Calculated properties

r²SCAN gives a Ce-on-Zr substitution in rhombohedral PZT 50/50 (Pb2ZrTiO6) (R3m, rhombohedral) (remark: this charge state isn't settled) a nearest-neighbor Ce-O distance (charge state -2) of 2.20 Å and an off-center displacement of Ce (charge state -2) of 0.05 Å.
rev-vdW-DF2 predicts that an ordered monolayer of the phosphonic acid C10H6F17O3P (R-PO(OH)2 → RPO3* + H2, R = 1H,1H,2H,2H-perfluorodecyl) on unmodified gold (111) (2.75 molecules per nm², 1 per cell) (remark: without the herringbone reconstruction) has a no. of gauche bonds in tails of 0 per cell, a mean number of surface anchoring bonds of 3 per molecule and a mean molecule–substrate oxygen–gold bond distance of 2.15 Å.
r²SCAN predicts that Mg on Si's site next to Mg on Si's site in 4H-SiC (P63mc) (in its lowest form at each charge) (remark: the spin is unsure; not checked against measurements) has a relaxation volume in charge state -1 with the Fermi level at the valence band maximum of 15.0 Å3, a relaxation volume in charge state -1 with the Fermi level at the conduction band minimum of 14.6 Å3, a dΔE_f/dε for (001) in-plane biaxial strain (positive in tension), q = -1, εF = 0 at the VBM of -373 meV/%, a lowest slope of formation energy vs. tensile strain among defect orientations, uniaxial stress along [100], charge -1, Fermi level at the valence band maximum of -169 meV/% and an upper limit over orientations of the formation energy vs. tensile strain slope, uniaxial stress along [100], charge -1, Fermi energy at the valence band edge of -130 meV/%.
HSE gives interstitial H near the SiO2/4H-SiC interfaces on both polar faces (model 3) (1.4 Å into the amorphous SiO2 from interface 1, the Si face, (0001), of 4H-SiC against SiO2, bonded to 1 C at charge +1, bonded to 1 C at charge -1) (remark: one site in one model; its rebonding leaves an atom further out short of a bond; this method missed its lab check) a +1/0 CTL referenced to the 4H-SiC VBM of 1.74 eV, a +1/0 transition level below the CBM of 4H-SiC of 1.40 eV, a +1/0 CTL referenced to the VBM of amorphous SiO2 of 4.30 eV, an Ec − E(+1/0), amorphous SiO2 of 3.17 eV, a 0/-1 CTL referenced to the 4H-SiC VBM of 2.77 eV and a 0/-1 transition level below the CBM of 4H-SiC of 0.37 eV.
harmonic transition-state theory on r2SCAN+rVV10//rev-vdW-DF2 predicts that the elementary step cyclo[C(CH2CH3)CH(O)CHCHCH]* + O* -> cyclo[C(CHCH3)CH(O)CHCHCH]* + OH* on the Rh(100) surface (remark: the same calculation in rev-vdW-DF2 missed its lab check on barriers) has a log10(kf/s⁻¹) at 200 °C, per site at unit coverages of 2.6, a log10(kf/s⁻¹) at 300 °C, per site at unit coverages of 4.3, a log10(kf/s⁻¹) at 400 °C, per site at unit coverages of 5.5 and a log10 of the reverse reaction rate per site in s⁻¹ at unit coverages and 300 °C of 3.0.
r2SCAN+rVV10 predicts that the reaction SnH3* + H* → SnH2* + H2(g) (elimination from an adsorbed fragment; the group's H leaves with the other site's H) at the two atoms of one dimer (Si-SnH3 and Si-H) on otherwise H-covered Si(001)-2×1 (2.36 nm² cell) (remark: its k-points omit Γ, so the gap may be too wide; the path's product lies well above the lowest) has a vacuum-referenced highest occupied level of the reacted slab once any volatile product has desorbed of -5.14 eV and a lowest unoccupied orbital energy of the slab on the vacuum scale after the step, once any gaseous product has left of -3.91 eV.
HSE06 on r2SCAN geometries predicts that a Ga atom (bonded to 4 O; 3.88 Å from the defect) at an O vacancy holding one H (charge -1; as H on metal; the missing O was bonded to 1 In and 2 Ga; nearest metals In at 1.7 Å, Ga at 1.9 Å, Ga at 1.9 Å, Ga at 3.2 Å and Ga at 3.6 Å) in amorphous oxide with a metal composition of In:Ga:Zn = 1:4:1 (remark: such values missed their lab check; a learned potential made the glass; metals trap two of the electrons, and in HSE06 such forms are almost never as stable as charge +1) has a NQCC C_Q for Ga-71 of -22.9 MHz.
DD-PBE0 on HSE06 geometries predicts that a defect pair of a Ti-on-Hf substitution and an O monovacancy in zircon-type hafnium silicate (charge -1, spin 1/2, about Cs symmetry, nucleus: Si with 3 O at 1.68 to 1.69 Å, 3.37 Å from the atom with the most spin) has a ∫(ρ↑ − ρ↓) dV over the atom's Voronoi cell of -0.012 electrons.
HSE gives interstitial H near the interface of pseudomorphic Ge on Si(001) (4.1 Å into the Si from interface 1, bonded to 2 Si at charge +1, bonded to 1 Si at charge -1) (remark: one site in one model; one charge is only metastable; this method missed its lab check) a 0/-1 trap level above the germanium valence band edge of -0.34 eV, a (0/-1) charge transition level below the CBM of Ge of 0.78 eV, a 0/-1 trap level above the silicon valence band edge of 0.63 eV and a (0/-1) charge transition level below the CBM of Si of 0.50 eV.
a mean-field microkinetic model on rev-vdW-DF2 (worse than guessing on published processes) predicts that thermal ALD of NiAl on Al-terminated NiAl(100) from Ni(iPr-dad)2, then AlH3(N(CH3)3) (doses: 10 Pa for 2 s then 100 Pa for 10 s, with 5 s purges, iPr-dad: 1,4-diisopropyl-1,4-diazabutadiene) (remark: this model missed its lab check; the model has no sink for the precursor's carbon, so any that stays limits growth; the cycles deposit an excess of the co-reactant's metal, with solid AlN favoured; the co-reactant alone keeps depositing its own metal) has a net Al growth per cycle at 100 °C of 640 atoms/nm², a net Ni growth per cycle at 100 °C of 0.00 atoms/nm², a net Al growth per cycle at 200 °C of 320000 atoms/nm², a net Ni growth per cycle at 200 °C of 0.0092 atoms/nm², a net Al growth per cycle at 400 °C of 1.1e+07 atoms/nm² and a net Ni growth per cycle at 400 °C of 0.028 atoms/nm².
r²SCAN predicts that a defect pair of a S-on-O substitution and a Sr-on-Hf substitution in monoclinic hafnium oxide (charge +2, on the O site with 3 Hf at 2.04 to 2.14 Å) (remark: such values missed their lab check) has an O 1s XPS binding energy shift from the pristine host (initial-state approximation, one atom 3.4 Å away from the defect center) of -0.10 eV, a mean initial-state O 1s binding energy shift of 2 atoms at 4.0 Å from the defect centre, relative to the pristine crystal of 0.65 eV, an O 1s XPS binding energy shift from the pristine host (initial-state approximation, one atom 4.1 Å away from the defect center) of 0.50 eV, an O 1s XPS binding energy shift from the pristine host (initial-state approximation, one atom 4.6 Å away from the defect center) of 0.77 eV and an O 1s XPS binding energy shift from the pristine host (initial-state approximation, one atom 5.6 Å away from the defect center) of 0.87 eV.
DD-r2SCAN predicts that a N-on-O substitution in rhombohedral lanthanum aluminate (net spin 2 μB at charge +1 and 1 μB at charge 0) (remark: one charge is never the lowest (negative U); the spin is unsure; such values missed their lab check) has a Franck–Condon shift dFC in charge state +1, from the geometry of charge state 0 of 1.03 eV, a mean number of phonons emitted (Huang–Rhys factor) on relaxing in charge state +1 from the charge 0 geometry of 28, an effective vibrational quantum ħΩ at charge +1 along the generalized coordinate Q between charge states +1 and 0 of 30 meV, a Franck–Condon shift dFC in charge state 0, from the geometry of charge state +1 of 1.13 eV, a mean number of phonons emitted (Huang–Rhys factor) on relaxing in charge state 0 from the charge +1 geometry of 29 and an effective vibrational quantum ħΩ at charge 0 along the generalized coordinate Q between charge states +1 and 0 of 32 meV.
RPBE//rev-vdW-DF2 gives the reaction Si2Cl6* → 2 SiCl3* on Si-terminated Mo3Si(110) precovered with 17.7 Mo per nm² (1.35 nm² cell) (remark: only an estimate, as no saddle converged; a reactant or product has no intact minimum; the clean surface's value is doubtful; it binds differently on the clean surface) a change in apparent activation energy relative to the clean surface, both measured from the gas phase of -1.71 eV.
RPBE gives an O(Hf)2 dangling-bond defect near the a-HfO2/ML-WSe2 interface (1.2 Å into the amorphous HfO2 from interface 2, total charge 0, reaction: O-H + H′2 → O-H′ + HH′) (remark: one path at one site in one model; an end point may not be fully relaxed; more than one step, with one saddle converged; not checked against measurements) an activation barrier in the forward direction of 1.03 eV and an Ea,rev of 1.03 eV.
GGA-PBEsol predicts that an uncharged 180° domain wall in an NbOI2-type monolayer of NbOClI (Cl above, I below) (started between two pairs of chains, two walls per 2 cells) (remark: not checked against measurements; the wall may be at a saddle, and functionals differ widely) has a domain-wall energy per unit length (negative when stripes are favoured) of -0.04 meV/Å and a ratio of the peak polar displacement between domain walls to that of the monodomain layer of 0.99.
transition-state theory with Eckart tunneling on r2SCAN-D4//ωB97X-D3(BJ) gives the gas-phase oxidative addition Ru(tmm)(CO)2 + H2S → RuH(tmm)(SH)(CO)2 (tmm: trimethylenemethane) (remark: the same calculation in ωB97M-V missed its lab check on rates; needs a change of spin, so may be far slower; may be far slower at low pressure; a path in another spin may be far faster) a log10 of the HPL rate coefficient (cm³ molecule⁻¹ s⁻¹) on the triplet PES at 100 °C of -25.5, a log10 of the HPL rate coefficient (cm³ molecule⁻¹ s⁻¹) on the triplet PES at 200 °C of -22.7, a log10 of the HPL rate coefficient (cm³ molecule⁻¹ s⁻¹) on the triplet PES at 300 °C of -20.8 and a log10 of the HPL rate coefficient (cm³ molecule⁻¹ s⁻¹) on the triplet PES at 400 °C of -19.5.